At the LDA level, CoAuZn3 (No. 156) shows a density of states within about 0.2 eV of the Fermi level of 0.609 states/eV per atom.
According to r2SCAN, ScGaAl2P4 (P4/mmm) (+1% biaxial strain in the (001) plane) has a lattice constant a of 3.678 Å, a lattice constant c of 10.21 Å, a density of 3.518 g/cm³, a mean distance to the nearest neighbour of 2.514 Å, a shortest distance from Sc to its first shell of neighbours of 2.601 Å and a longest distance from Sc to its first shell of neighbours of 2.648 Å.
As measured, BaTiO3 (tetragonal, P4mm) has a smallest direct gap of 3.13 eV (single crystal, 298 K, from k^2 extrapolation, optical absorption edge). According to GW (G₀W₀@PBE), orthorhombic BaTiO$_{3}$ has a calculated smallest direct gap of 4.044 eV.
At the PBEsol level, H2MnFeO4 (Pmc21) shows a density of states within about 0.4 eV of the Fermi level of 0.401 states/eV per atom, a spin polarisation near the Fermi level of -51.08 % and a largest spin moment on one atom of 3.479 μB.
According to r2SCAN, a sheet of SnGeS2Se2 (remark: doubtful) has an ionization potential of 6.05 eV.
According to PET-OMAD-S (machine-learned potential), GaSb (No. 194) has a volume of 23.5 Å³/atom.
According to PBEsol, MgAlCH (No. 123) (-1.5% axial strain in the [110] direction) (remark: without LO-TO splitting) has a highest zone-center phonon of 961 cm-1.
According to PBEsol, MnCoSn$_{4}$ (No. 97) (remark: not the ground state) has a magnetic moment of 0.46 μB/atom.
At the GW (G₀W₀@PBE) level, B1 BaTe ([001] axis strained by +2.4%, remaining dimensions unchanged) shows a calculated smallest direct gap of 3.069 eV.
At the PBE level, a sheet of GeBrI shows a mean in-plane Young's modulus of the sheet of 23.19 N/m.
When Hf2Au (I4/mmm) is measured, a = 3.231, c = 11.606 Å (C11b). According to PBEsol, Hf$_{2}$Au (No. 139) has a lattice constant a of 3.209 Å, a lattice constant c of 11.55 Å, a density of 15.46 g/cm³, a mean distance to the nearest neighbour of 2.942 Å, a shortest distance from Au to its first shell of neighbours of 2.942 Å and a longest distance from Au to its first shell of neighbours of 3.209 Å.
At the PBEsol level, Ti$_{4}$PtNi$_{3}$Si$_{4}$ (No. 6) shows a volume of 13.2 Å³/atom.
According to rev-vdW-DF2, KGaCl$_{2}$Br$_{2}$ (No. 12) has a volume of 27.1 Å³/atom.
According to AM05, VHf2NbO8 (I-4) (on the lattice of AlHf2NbO8) has a largest spin moment on one atom of 1.419 μB.
At the PBEsol level, ordered In$_{0.75}$Ga$_{0.25}$N (No. 156) (+1% (0001) biaxial strain, out-of-plane dimension fixed) shows a mean distance to the nearest neighbour of 2.085 Å, a shortest distance from Ga to its first shell of neighbours of 1.936 Å and a longest distance from Ga to its first shell of neighbours of 2.085 Å.
According to PBE, CoPdGa (No. 62) has a lattice constant a of 5.393 Å, a lattice constant b of 4.009 Å and a lattice constant c of 7.490 Å.
According to SCAN, Na4AsBr (I4/mmm) ((001) plane strained biaxially by -1%) has a volume of 27.6 Å³/atom.
At the PBE level, BaZnO2 (P3121) shows a calculated band gap of 2.26 eV.
According to LDA, Ta$_{2}$TiN$_{3}$ (No. 187) (pressurized to 4 GPa) has a volume of 10.0 Å³/atom.
According to LAK, NaCuSe (P4/nmm) has a formation energy of -0.72 eV/atom.
At the PBEsol level, ordered Ta$_{0.5}$Nb$_{0.5}$N (No. 44) shows a longest distance from Nb to its first shell of neighbours of 2.219 Å.
According to r2SCAN, Sr$_{2}$TiSnO$_{6}$ (No. 123) (pressurized to 2 GPa) has a lattice constant a of 5.618 Å, a lattice constant c of 3.988 Å, a density of 5.777 g/cm³, a mean distance to the nearest neighbour of 2.130 Å, a shortest distance from Sn to its first shell of neighbours of 1.994 Å and a longest distance from Sn to its first shell of neighbours of 2.033 Å.
At the EAM (force field) level, Co3Pd5Ni2 (P3m1) shows a volume of 13.2 Å³/atom.
At the MACE-MPA-0 (machine-learned potential) level, Mg$_{4}$TiSiO$_{8}$ (No. 216) (remark: without LO-TO splitting) shows a highest zone-center phonon of 783 cm-1.